Calculations on a V_Se^0 center (site 6 of 10) in Nb4 Se10 W1 (Cm, No. 8) (45 atoms/cell) with hybrid DFT (HSE06) yield a density of states within about 0.4 eV of the Fermi level of 0.469 states/eV per atom.
Calculations on an Y_Pu center in Ir2 Pu1 (Fd-3m, No. 227) (1 out of 8) with hybrid DFT (HSE06) yield a density of states within about 0.4 eV of the Fermi level of 0.570 states/eV per atom, a spin polarisation near the Fermi level of 27.66 %, a net spin moment of the cell of 34.75 μB and a largest spin moment on one atom of 4.849 μB.
With BEEF-vdW, we obtain for a Ga_Nb center (12-fold site) in B2 Nb3 (P4/mbm, No. 127) (1 out of 18) a density of states within about 0.4 eV of the Fermi level of 0.348 states/eV per atom.
Calculations on a neutral Ni-on-Ge antisite in LaNiGeN (P4/nmm) (32-atom cell) with DFT (r2SCAN) yield a density of states within about 0.4 eV of the Fermi level of 0.467 states/eV per atom.
Calculations on Ca1 Ir1 O3 (P6322, No. 182) with optB88-vdW yield a density of states within about 0.4 eV of the Fermi level of 0.470 states/eV per atom.
Calculations on a V_Au^0 center (site 1 of 4) in Au9 Mg2 Mn1 (P4/mmm, No. 123) (24 atoms/cell) with DFT (PBEsol) (remark: doubtful) yield a density of states within about 0.4 eV of the Fermi level of 0.341 states/eV per atom.
With r2SCAN+rVV10, we obtain for Pt2 Se7 Te1 Ti2 (Pm, No. 6) a density of states within about 0.4 eV of the Fermi level of 0.338 states/eV per atom.
Calculations on a neutral Pd vacancy (site 3 of 5) in MnPd14Cu (P4/mmm) (32-atom cell) with DFT (LDA) yield a density of states within about 0.4 eV of the Fermi level of 1.437 states/eV per atom, a spin polarisation near the Fermi level of 7.06 %, a net spin moment of the cell of 9.768 μB and a largest spin moment on one atom of 3.787 μB.
Calculations on Cd substituting for Al in LaNiAl (P21/c) (1 in 8) with MS-B86bl yield a density of states within about 0.4 eV of the Fermi level of 0.606 states/eV per atom.
Calculations on Al1 Ga1 Ni4 Sc1 Ti1 (Imm2, No. 44) with rMS-RPBEl yield a density of states within about 0.4 eV of the Fermi level of 0.681 states/eV per atom.
Calculations on a Zn_Te^0 center in Te2 Y6 Zn1 (P-62m, No. 189) (27 atoms/cell) with SCAN+rVV10 yield a density of states within about 0.4 eV of the Fermi level of 1.213 states/eV per atom.
Calculations on an Au_Ag center in Ag1 Hf1 Zr1 (P4/nmm, No. 129) (1 out of 8) with hybrid DFT (HSE06) yield a density of states within about 0.4 eV of the Fermi level of 0.748 states/eV per atom.
With DFT (r2SCAN), we obtain for Pt substituting for Au (site 2 of 2) in Au (C2/m) (1 in 27) (remark: doubtful) a density of states within about 0.4 eV of the Fermi level of 0.240 states/eV per atom.
Calculations on Mg1 Pt6 Sn1 (P4/mmm, No. 123) with mBEEF yield a density of states within about 0.4 eV of the Fermi level of 0.584 states/eV per atom.
Calculations on Al substituting for Ge in Y2AgGe2 (P4/mbm) (1 in 12) with hybrid DFT (HSE06) yield a density of states within about 0.4 eV of the Fermi level of 0.386 states/eV per atom.
Calculations on a V_Cu^0 center (next to 3 Al and 9 Cu) in Al1 Cu3 Pt1 (R3m, No. 160) (35 atoms/cell) with DFT (r2SCAN) yield a density of states within about 0.4 eV of the Fermi level of 0.387 states/eV per atom.
With r2SCAN+SOC, we obtain for a Sb_Si center in Cu6 La1 Si2 (P4/mmm, No. 123) (25% Sb-doped) a density of states within about 0.4 eV of the Fermi level of 0.349 states/eV per atom.
With DFT (r2SCAN), we obtain for a Sn_Hf center (site 3 of 5) in Hf4 In1 N1 (P2/m, No. 10) (6.25% Sn-doped) (remark: doubtful: the average over energy may be far from the value at the Fermi level itself, and can even change the other way) a density of states within about 0.4 eV of the Fermi level of 0.535 states/eV per atom.
With DFT (r2SCAN), we obtain for a B_O center in hexagonal ZrO (P-62m, No. 189) (1 out of 18) a density of states within about 0.4 eV of the Fermi level of 0.194 states/eV per atom.
With DFT (PBEsol), we obtain for a Ca_Y^0 center in Ba2 Ca1 Te4 Y1 (P2/m, No. 10) (32 atoms/cell) a density of states within about 0.4 eV of the Fermi level of 0.266 states/eV per atom.
With DFT (r2SCAN), we obtain for a Zn_i^0 center in Ag1 Cu1 Mg3 Y3 Zn1 (P-6, No. 174) (27 atoms/cell) (remark: doubtful: a label or description may not fit the structure that was computed) a density of states within about 0.4 eV of the Fermi level of 0.680 states/eV per atom.
Calculations on a neutral Hf-on-Fe antisite in HfFe4Ge2 (P42/mnm) (28-atom cell) with r2SCAN+rVV10 yield a density of states within about 0.4 eV of the Fermi level of 0.573 states/eV per atom, a spin polarisation near the Fermi level of -24.19 %, a net spin moment of the cell of 35.18 μB and a largest spin moment on one atom of 2.777 μB.
Calculations on a V_Sn^0 center in Al1 Pt9 Sn2 (P4/mmm, No. 123) (24 atoms/cell) with DFT (r2SCAN) yield a density of states within about 0.4 eV of the Fermi level of 0.606 states/eV per atom.
With DFT (r2SCAN), we obtain for a N_Se center (site 1 of 2) in Nb1 Se2 (P63/mmc, No. 194) (12.5% N-doped) a density of states within about 0.4 eV of the Fermi level of 0.485 states/eV per atom.